WReS3Se in P3m1, no. 156 by r²SCAN+rVV10 => cell volume per atom 18.4 Å³ per atom
Ca2CdIBr5 in Cm, no. 8, +2.4% uniaxial strain along [010] by r²SCAN+D3(BJ) => cell parameter a 14.44 Å, cell parameter along the b axis 4.285 Å, lattice constant c 9.871 Å, density 4.021 g cm⁻³, ⟨d_NN⟩ 2.867 Å, shortest Cd nearest-neighbour distance 2.822 Å
ScZr2N in Cmmm, no. 65 by r²SCAN => calculated band-gap energy 0.00 eV
SiPtO4 in I41md, no. 109 by SevenNet-l3i5 (machine-learned potential) (remark: doubtful: the cell is unstable against strain in DFT) => second-order elastic constant C11 430.7 GPa, second-order elastic constant C12 37.68 GPa, second-order elastic constant C13 163.2 GPa, second-order elastic constant C33 586.5 GPa, second-order elastic constant C44 126.3 GPa
NaRhSe2 in R3m by rSCAN (remark: doubtful: it includes the strain energy of another functional's geometry) => ΔH_f -0.74 eV/atom
CsScTe2 in P63/mmc by DFT-LDA (remark: without LO-TO splitting) => highest phonon wavenumber at q = 0 (without LO–TO splitting) 247 cm^-1
Ag2CdI4 in I-42m, -2.4% biaxial strain in the (100) plane by GGA-PBEsol (remark: without LO-TO splitting) => highest phonon wavenumber at q = 0 (without LO–TO splitting) 149 cm^-1
GaB4As3PSb in P1, -2.4% uniaxial strain along [100] by GGA-PBEsol => calculated band-gap energy 0.64 eV
MoNiGe2 in P4mm by PET-OMat-S (machine-learned potential) => cell volume per atom 15.8 Å³ per atom
ZrTiTa4Mo6 in C2/m, no. 12 by EAM (force field) (remark: without LO-TO splitting) => highest phonon wavenumber at q = 0 (without LO–TO splitting) 271 cm^-1
MgMn3Se3Te in P3m1, no. 156 by GGA-PBEsol (remark: not the ground state; without LO-TO splitting) => highest phonon wavenumber at q = 0 (without LO–TO splitting) 276 cm^-1
L12 Pd3Sn, +0.75% biaxial strain in the (111) plane by PET-OMAD-S (machine-learned potential) (remark: without LO-TO splitting) => highest phonon wavenumber at q = 0 (without LO–TO splitting) 201 cm^-1